Simulation summary

- AgCoCu in P3m1, #156, -3% (0001) biaxial strain: EAM (force field) E(ε) − E(0) 19.24 meV per atom, half-trace of the in-plane stress tensor (compression negative) -8.014 GPa
- Ba2CuHgO4 in P4/mmm, #123, (100)-plane biaxial strain: +2.4%, cell clamped out of plane: PET-OMat-S (machine-learned potential) E(ε) − E(0) 9.427 meV per atom, half-trace of the in-plane stress tensor (compression negative) 3.187 GPa